When a two-dimensional structure of In5GaSe6 (both in-plane lattice constants changed by +2%) is calculated with PBEsol, the elastic strain energy is 5.130 meV/atom and the average in-plane stress (tensile positive) is 1.367 N/m. We ran LAK on cubic lanthanum aluminum oxide ((001) plane strained biaxially by -0.5%) and found that its elastic strain energy is 0.905 meV/atom and its average in-plane stress (tensile positive) is -1.990 GPa. We ran PET-OMat-S (machine-learned potential) on Cu2InAlSe4 in I-4 (-3% uniaxial strain along [100]) and found that its elastic strain energy is 2.564 meV/atom and its uniaxial stress (tension positive) is -1.127 GPa. We ran PET-OMat-S (machine-learned potential) on cubic perovskite rubidium cadmium trifluoride (strained +0.75% in shear between [001] and [110]) and found that its elastic strain energy is 0.057 meV/atom and its shear component of the stress tensor is 0.129 GPa. We ran Stillinger-Weber (force field) on a two-dimensional structure of WMoS4 (ΔL/L0 = +1.5% along the in-plane direction orthogonal to a shortest lattice vector, other dimensions clamped) and found that its elastic strain energy is 2.254 meV/atom and its uniaxial membrane stress (negative in compression) is 1.688 N/m. When strontium aluminum tantalate in P4/mmm ((110) plane strained biaxially by +0.75%) is calculated with PET-OMat-S (machine-learned potential), the elastic strain energy is 1.392 meV/atom and the average in-plane stress (tensile positive) is 2.388 GPa. We ran PET-OMat-S+D3(BJ) (machine-learned potential) on MgSn2O3 in P2_1/m (+2.4% strain applied along the [010] axis) and found that its elastic strain energy is 1.990 meV/atom and its uniaxial stress (tension positive) is 1.479 GPa. When Li7Mg in P-6m2 (+2.4% biaxial strain in the (0001) plane, other dimensions held) is calculated with r2SCAN (remark: doubtful: the k-mesh, or the interpolation on it, may be too coarse), the elastic strain energy is 2.972 meV/atom and the average in-plane stress (tensile positive) is 0.843 GPa. We ran PBE on LiMgAs in F-43m (-0.75% uniaxial strain along [001]) and found that its elastic strain energy is 0.303 meV/atom and its uniaxial stress (tension positive) is -0.632 GPa. When a two-dimensional structure of TiSnTeSSe2 (both in-plane lattice constants changed by +1%) is calculated with PET-MAD-S 1.6+D3(BJ) (machine-learned potential), the elastic strain energy is 1.768 meV/atom and the average in-plane stress (tensile positive) is 0.694 N/m. When GeSiO4 in P2_1 (+3% strain applied along the [100] axis) is calculated with PBE, the elastic strain energy is 1.947 meV/atom and the uniaxial stress (tension positive) is 1.579 GPa. We ran PET-OMat-S (machine-learned potential) on CaCdZnS3 in P3m1 ((0001) plane strained biaxially by +1%) and found that its elastic strain energy is 1.266 meV/atom and its average in-plane stress (tensile positive) is 0.777 GPa. We ran PET-OMAD-S (machine-learned potential) on PZT 50/50 in I4mm (under biaxial strain of +2% in the (001) plane, other dimensions fixed) and found that its elastic strain energy is 10.22 meV/atom and its average in-plane stress (tensile positive) is 5.838 GPa. We ran optB88-vdW on B2AsSb in R3m (+2% strain applied along the [0001] axis) and found that its elastic strain energy is 5.052 meV/atom and its uniaxial stress (tension positive) is 4.945 GPa. When a two-dimensional structure of VSnS2Se2 (uniaxial strain εyy = +1.5%, y in-plane and ⊥ shortest lattice vector) is calculated with MACE-MPA-0 (machine-learned potential), the elastic strain energy is 1.291 meV/atom and the uniaxial membrane stress (negative in compression) is 0.699 N/m. When α-lithium nitride ((0001) plane strained biaxially by +1%) is calculated with MACE-MPA-0 (machine-learned potential), the elastic strain energy is 1.116 meV/atom and the average in-plane stress (tensile positive) is 1.581 GPa. When Sn2GeSi in P3m1 (+3% strain applied along the [0001] axis) is calculated with PET-OMAD-S (machine-learned potential), the elastic strain energy is 6.275 meV/atom and the uniaxial stress (tension positive) is 2.378 GPa. We ran PET-MAD-S 1.6 (machine-learned potential) on barium titanium oxide in Amm2 (-2.4% [100] uniaxial strain, lateral dimensions fixed) and found that its elastic strain energy is 6.931 meV/atom and its uniaxial stress (tension positive) is -7.358 GPa. We ran PET-OMAD-S+D3(BJ) (machine-learned potential) on TlGaSSe in P-6m2 (+2% uniaxial strain along [1-100], other dimensions held) and found that its elastic strain energy is 2.443 meV/atom and its uniaxial stress (tension positive) is 1.548 GPa. When a two-dimensional structure of lead(II) selenide (both in-plane lattice constants changed by +1%) is calculated with MACE-MPA-0 (machine-learned potential), the elastic strain energy is 2.053 meV/atom and the average in-plane stress (tensile positive) is 0.657 N/m. We ran r2SCAN on ScTaO4 in Cmc21 (+3% uniaxial strain along [010]) and found that its elastic strain energy is 2.713 meV/atom and its uniaxial stress (tension positive) is 2.437 GPa. When MnFe3Ni4 in I4/mmm (+1.5% strain applied along the [001] axis) is calculated with MACE-MPA-0 (machine-learned potential), the elastic strain energy is 1.874 meV/atom and the uniaxial stress (tension positive) is 3.501 GPa. When LaAgO2 in P-6m2 (-4.5% biaxial strain in the (0001) plane, other dimensions held) is calculated with PBEsol+D3 (remark: doubtful: it includes the strain energy of another functional's geometry), the elastic strain energy is -6.483 meV/atom. When Sn3ZnO4 in Pmm2 (-0.75% biaxial strain in the (001) plane) is calculated with MACE-MPA-0+D3(BJ) (machine-learned potential), the elastic strain energy is 0.896 meV/atom and the average in-plane stress (tensile positive) is -1.066 GPa. When Fe5Co4Ni in R-3m ((0001) plane strained biaxially by +0.75%) is calculated with MACE-MPA-0 (machine-learned potential), the elastic strain energy is 1.751 meV/atom and the average in-plane stress (tensile positive) is 3.167 GPa. When Ga2Al4As3Sb3 in Cm (+4.5% shear strain between [100] and [010]) is calculated with BLYP, the elastic strain energy is 6.911 meV/atom and the shear component of the stress tensor is 1.752 GPa. We ran PBE on chalcopyrite AGS in I-42d (under biaxial strain of +2% in the (001) plane, other dimensions fixed) (remark: doubtful) and found that its elastic strain energy is 6.521 meV/atom. When ScAuGa in P6_3mc ((0001) plane strained biaxially by +0.8%) is calculated with PET-MAD-S 1.6 (machine-learned potential), the elastic strain energy is 1.342 meV/atom and the average in-plane stress (tensile positive) is 1.441 GPa. We ran PET-MAD-S 1.6 (machine-learned potential) on ferroelectric lithium tantalate in R3c ((0001) plane strained biaxially by -0.5%) and found that its elastic strain energy is 0.385 meV/atom and its average in-plane stress (tensile positive) is -1.175 GPa. When Al2PAs in P-4m2 (strained +3.6% in shear between [100] and [001]) is calculated with PBEsol, the elastic strain energy is 4.806 meV/atom and the shear component of the stress tensor is 1.970 GPa. We ran PET-OMat-S (machine-learned potential) on LuAP in R3m ((0001) plane strained biaxially by -3%) and found that its elastic strain energy is 17.78 meV/atom and its average in-plane stress (tensile positive) is -8.776 GPa. When Cs6AuCuO2 in P-6m2 (-1% biaxial strain in the (0001) plane) is calculated with PBEsol, the elastic strain energy is 0.797 meV/atom.